Crystal & Space group & Case & Theory & Remark & E_a of the net-transport (non-tracer) diffusivity of Al at 300 °C [eV] & log10 of the mass-transport (non-tracer) diffusion coefficient of Al in cm²/s at 100 °C & log10 of the mass-transport (non-tracer) diffusion coefficient of Al in cm²/s at 300 °C & log10 of the mass-transport (non-tracer) diffusion coefficient of Al in cm²/s at 400 °C \\
\hline
RuAl & Pm-3m & 0.2 at.% excess Al & PBEsol + transition-state theory with r2SCAN vibrations & the same calculation in r2SCAN missed its lab check on diffusion in compounds; uses lower magnetic states in which it wasn't relaxed; a lower path may exist & 3.30 & -49.7 & -34.2 & -29.9 \\